Calculated properties

Al diffusion in bulk hcp Ru; DFT (PBEsol) (remark: the same calculation in r2SCAN missed its lab check); Al–V pair migration energy (Ru sites) 2.23 eV